First-principles data

Q: What does r²SCAN give for lanthanum lutetium oxide (LaLuO3) [Pnma]?
A: The κ_L along the highest-κ direction at 300 K (r2SCAN, BTE) is 2.87 W/(m·K).

Q: What does r2SCAN+rVV10 give for Cu2ZnSiTe3S [Cm]?
A: The κ_L along the highest-κ direction at 300 K (r2SCAN, BTE) is 6.80 W/(m·K).

Q: What does r²SCAN give for ScSe2 [C2/m]?
A: The κ_L along the highest-κ direction at 300 K (r2SCAN, BTE) is 7.65 W/(m·K) and the r2SCAN lattice thermal conductivity for 50 nm grains normalized to the bulk value at 300 K is 58.1 %.

Task: estimate the r²SCAN result for zinc beryllium selenide (ZnBe3Se4) [R3m].
Answer: κ_L along the highest-κ direction at 300 K (r2SCAN, BTE) 31.80 W/(m·K)